DFT results

Formula & System & Theory & Remark & Result \\
\hline
a-Al2O3 with a surface OH coverage of 7.2 per nm² & reaction [C4H7O2]* + MoO2Cl2 → Cl* + [C4H7O2]MoO2Cl* at a full inhibitor layer of butanoic acid (bound by nPrCOOH + OH* → C4H7O2* + H2O; 4.5 per nm²), 1.11 nm² cell, gas at 10 Pa & transition-state theory on rev-vdW-DF2//r2SCAN+rVV10 & not checked against measurements; an unconfirmed saddle; in the adsorbed product the ligand only bridges to the surface; one patch of a glass that a learned potential made; the product can fall back, so it assumes a further step that takes 1 s; the slab has a lower form; with estimated vibrations & log10 of the net rate per site in s⁻¹, ignoring competing reactions (250 °C) -20.6; log10 of the net rate per site in s⁻¹, ignoring competing reactions (400 °C) -19.0; log10 of the net rate per site in s⁻¹, ignoring competing reactions (550 °C) -18.0 \\
amorphous Si3N4 surface with 4.3 NH2 nm⁻² and 4.3 NH nm⁻² & reaction N-H* + MoO2(acac)2 → N-MoO(OH)(acac)2* (MoO2(acac)2 = bis(acetylacetonato)dioxomolybdenum), 2.33 nm² cell, gas at 10 Pa & transition-state theory on HSE06-D3(BJ)//r2SCAN+rVV10 & r2SCAN+rVV10 missed its lab check on sticking probabilities; its edge-sharing tetrahedra may be unusually reactive; one patch of a glass that a learned potential made; the product can fall back, so it assumes a further step that takes 1 s; the slab has a lower form; with estimated vibrations & log10 of the net rate per site in s⁻¹, ignoring competing reactions (150 °C) -6.0; log10 of the net rate per site in s⁻¹, ignoring competing reactions (250 °C) -7.8; log10 of the net rate per site in s⁻¹, ignoring competing reactions (350 °C) -9.1; log10 of the net rate per site in s⁻¹, ignoring competing reactions (450 °C) -10.1 \\
a-MoO3 with 4.1 OH/nm² (Mo native oxide model) & reaction O-[C3H9Si]* + Hf(NMe2)4 → O-Hf(NMe2)3* + [C3H9Si]NMe2 (Hf(NMe2)4 = tetrakis(dimethylamido)hafnium) at a full inhibitor layer of (dimethylamino)trimethylsilane (bound by SiMe3(NMe2) + H* → SiC3H9* + C2H7N; 2.7 per nm²), less one molecule per cell,, 1.46 nm² cell, gas at 10 Pa & transition-state theory on optB88-vdW//r2SCAN+rVV10 & not checked against measurements; a structure isn't fully relaxed; from a constrained structure, not a true saddle; its electronic state is in doubt; may be too low, as electrons probably enter the slab's coarsely sampled conduction band; one patch of a glass that a learned potential made; with estimated vibrations & log10 of the net rate per site in s⁻¹, ignoring competing reactions (150 °C) -23.1; log10 of the net rate per site in s⁻¹, ignoring competing reactions (250 °C) -16.9; log10 of the net rate per site in s⁻¹, ignoring competing reactions (350 °C) -14.6 \\
a-SiO2 with a surface OH coverage of 4.1 per nm² & reaction O-H* + Hf(OtBu)4 → O-Hf(OtBu)3* + tBuOH (Hf(OtBu)4 = tetrakis(tert-butoxo)hafnium) at a full inhibitor layer of trimethoxy(propyl)silane (bound by Si(nPr)(OMe)3 + H* → SiC5H13O2* + CH4O; 2.8 per nm²), less one molecule per cell,, 1.45 nm² cell, gas at 10 Pa & transition-state theory on ωB97M-V//r2SCAN+rVV10 & not checked against measurements; crowded by its periodic images; one patch of a glass that a learned potential made; the slab has a lower form; with estimated vibrations & log10 of the net rate per site in s⁻¹, ignoring competing reactions (150 °C) -12.6; log10 of the net rate per site in s⁻¹, ignoring competing reactions (250 °C) -11.9; log10 of the net rate per site in s⁻¹, ignoring competing reactions (350 °C) -11.4 \\